Computed values

Hg₂Zn₃S₄Se (R3m, no. 160) by DFT (PBE) (remark: doubtful: it includes the strain energy of another functional's geometry) -> ΔH_f -0.55 eV per atom
Mg2CdZnO4 (P4/mmm) by AM05 -> ΔH_f -1.90 eV per atom
gamma′-Fe₄C (Pm-3m, no. 221) by LAK (remark: doubtful: it includes the strain energy of another functional's geometry) -> ΔH_f 0.27 eV per atom
LiScSe₂ (Imma, no. 74) by rSCAN (remark: doubtful: it includes the strain energy of another functional's geometry) -> ΔH_f -1.80 eV per atom
Bi₃SbSe₆, atomically thin sheet by DFT (PBEsol) -> ΔH_f -0.33 eV per atom
WMo₃O₈ (Pmm2, no. 25) by rev-vdW-DF2 -> ΔH_f -2.08 eV per atom
Sr₂PbZrO₆ (Fm-3m, no. 225) by DFT (r2SCAN) -> ΔH_f -2.74 eV per atom
Y₃AlO₆ (Cm, no. 8) by MACE-MPA-0 (machine-learned potential) -> ΔH_f -3.45 eV per atom
Be₃CdS₂Se₂ (R3m, no. 160) by DFT (PBEsol) -> ΔH_f -0.75 eV per atom
Pb₄SSeTe₂ (R3m, no. 160) by DFT (PBEsol) -> ΔH_f -0.28 eV per atom
BiSbSeTe₂ (R3m, no. 160) by DFT (PBE) (remark: doubtful: it includes the strain energy of another functional's geometry) -> ΔH_f -0.23 eV per atom
NbSiC₂ (P3m1, no. 156) by DFT (PBEsol) -> ΔH_f 0.05 eV per atom